[LAK on r2SCAN geometries] non-crystalline In-Ga oxide of metal composition In:Ga = 1:5, 12 In atoms, defect-free, melt-quenched sample 6 (remark: such values missed their lab check, which had only other elements; a learned potential made the glass): mean abs(C_Q) of In-115 over all sites = 207 MHz, magnitude of the ¹¹⁵In quadrupole coupling constant C_Q averaged over the 5 atoms with 5 O nearest neighbors = 239 MHz, magnitude of the ¹¹⁵In quadrupole coupling constant C_Q averaged over the 7 atoms with 6 O nearest neighbors = 183 MHz
[LAK on r2SCAN geometries] non-crystalline In-Zn oxide of metal composition In:Zn = 1:2, undefected (remark: such values missed their lab check, which had only other elements; a learned potential made the glass): mean absolute ¹¹⁵In quadrupolar coupling constant C_Q averaged over 7 quenched samples = 188 MHz, average magnitude of the ¹¹⁵In quadrupole coupling constant C_Q, lowest of 7 melt-quenched structures = 176 MHz, site-averaged absolute QCC (C_Q) of In-115, maximum among 7 quenched structures = 203 MHz, 1σ configurational spread of the mean ¹¹⁵In quadrupole coupling magnitude C_Q among 7 quenched configurations = 11 MHz
[LAK on r2SCAN geometries] amorphous oxide with a metal composition of In:Ga:Zn = 3:1:1, 42 In atoms, defect-free, melt-quenched sample 6 (remark: such values missed their lab check, which had only other elements; a learned potential made the glass): mean abs(C_Q) of In-115 over all sites = 203 MHz, magnitude of the ¹¹⁵In quadrupole coupling constant C_Q averaged over the 18 atoms with 5 O nearest neighbors = 231 MHz, magnitude of the ¹¹⁵In quadrupole coupling constant C_Q averaged over the 23 atoms with 6 O nearest neighbors = 177 MHz
[LAK on r2SCAN geometries] non-crystalline In-Ga oxide of metal composition In:Ga = 1:2, 24 In atoms, defect-free, melt-quenched sample 6 (remark: such values missed their lab check, which had only other elements; a learned potential made the glass): mean abs(C_Q) of In-115 over all sites = 209 MHz, magnitude of the ¹¹⁵In quadrupole coupling constant C_Q averaged over the 9 atoms with 5 O nearest neighbors = 253 MHz, magnitude of the ¹¹⁵In quadrupole coupling constant C_Q averaged over the 14 atoms with 6 O nearest neighbors = 191 MHz